Simulation summary

Formula; Space group; System; Theory; Remark; Result
zinc-blende CdSe; F-43m; -; LDA; doubtful: it includes the strain energy of another functional's geometry; relative energy vs. the wurtzite polymorph -1.94 meV atom⁻¹
NbSiAs; P4/nmm; -2% biaxial strain in the (001) plane; PBEsol; -; "density of electronic states g(E) within roughly 0.2 eV on either side of the Fermi level 0.207 states/eV per atom; orientationally averaged unscreened plasma frequency 2.101 eV; intraband plasma frequency ωp (E ∥ ab) 2.232 eV; c-axis unscreened plasma energy 1.810 eV; orientation-averaged ρλ product 49.98 10⁻¹⁶ Ω m²; ab-plane ρ × λ 42.62 10⁻¹⁶ Ω m²"